First-principles data

GeNaSb (space group P6_3mc, No. 186), biaxial ε∥ = +2%, (0001) plane by vdW-DF-cx -> average volume per atom 29 Å^3/atom
VNbCSn (space group P-3m1) by r2SCAN+SOC -> density of states N(E) averaged over approximately EF ± 0.2 eV 0.527 states/eV per atom